Computed values

r²SCAN predicts that magnesium- and hafnium-codoped wurtzite GaN, with 16.7% and 16.7% of cation sites occupied, respectively (zero stress, single Ga32Mg8Hf8N48 SQS, homogeneous polarization switching via the nonpolar h-BN-like phase) (remark: not checked against measurements) has a ferroelectric switching barrier of 240.9 meV per formula unit, an energy of the switched state relative to the initial state, with the dopant sites unchanged of -1.0 meV per formula unit and a Ps along c (ΔP/2) of 120.5 μC cm⁻².

LDA predicts that Y,Ta-codoped polar orthorhombic ZrO2 (Pca2₁) with 12.5% Y and 12.5% Ta on the cation sites (cell relaxed to zero stress, single Zr24Y4Ta4O64 SQS, all units switched together through Pbcm, oxygen penetrating the cation planes) (remark: not checked against measurements) has a ferroelectric switching barrier of 126.3 meV per formula unit, an energy of the switched state relative to the initial state, with the dopant sites unchanged of 0.0 meV per formula unit and a Ps along c (ΔP/2) of 66.6 μC cm⁻².

HSE06 on r²SCAN+rVV10 geometries predicts that iron-doped ZrO2 in the polar Pca2_1 phase, Fe on 18.8% of cation sites with compensating V_O on 4.69% of O sites (unstressed, one Zr26Fe6O61 SQS, uniform polarization inversion, polar → tetragonal → reversed polar) (remark: not checked against measurements; includes an atom's hop to another site; probably an upper bound; an electronic state is unsure) has a ferroelectric switching barrier of 17.1 meV per formula unit.

r²SCAN predicts that HfO2:C (Pca2₁, C on 6.25% of cation sites) (unstressed, one Hf30C2O64 SQS, uniform polarization inversion, polar → tetragonal → reversed polar) (remark: not checked against measurements; the tetragonal structure is no minimum here, so the path may pass by others) has a ferroelectric switching barrier of 109.1 meV per formula unit, an energy of the switched state relative to the initial state, with the dopant sites unchanged of -3.2 meV per formula unit and a Ps along c (ΔP/2) of 49.0 μC cm⁻².

r²SCAN+rVV10 predicts that Ca-doped polar orthorhombic (Pca2_1) Hf0.5Zr0.5O2 with Ca on 3.12% of cation sites, compensating vacancies on 1.56% and uncompensated vacancies on 1.56% of the O sites (cell relaxed to zero stress, single Zr16Hf15CaO62 SQS, all units switched together through Pbcm, oxygen penetrating the cation planes) (remark: not checked against measurements) has a ferroelectric switching barrier of 148.6 meV per formula unit, an energy of the switched state relative to the initial state, with the dopant sites unchanged of 9.2 meV per formula unit and a Ps along c (ΔP/2) of 66.5 μC cm⁻².

LDA predicts that wurtzite Al0.75Sc0.25N with B on 8.33% of the cation sites ((0001) film at -1% biaxial strain, one quasi-random Al32Sc12B4N48 cell, uniform polarization reversal through the layered hexagonal structure) (remark: not checked against measurements) has a ferroelectric switching barrier of 220.4 meV per formula unit and an energy of the switched state relative to the initial state, with the dopant sites unchanged of 5.6 meV per formula unit.

r²SCAN gives wurtzite AlN with Sc on 16.7% of the cation sites ((0001) film at +3% biaxial strain, one quasi-random Al40Sc8N48 cell, uniform polarization reversal through the layered hexagonal structure) (remark: not checked against measurements) a ferroelectric switching barrier of 143.9 meV per formula unit and an energy of the switched state relative to the initial state, with the dopant sites unchanged of 0.6 meV per formula unit.

LDA predicts that wurtzite Al0.67Sc0.33N co-doped with Be on 8.33% of cation sites and O on 8.33% of anion sites (zero stress, single Al28Sc16Be4N44O4 SQS, homogeneous polarization switching via the nonpolar h-BN-like phase) (remark: not checked against measurements) has a ferroelectric switching barrier of 50.5 meV per formula unit, an energy of the switched state relative to the initial state, with the dopant sites unchanged of 1.8 meV per formula unit and a Ps along c (ΔP/2) of 100.4 μC cm⁻².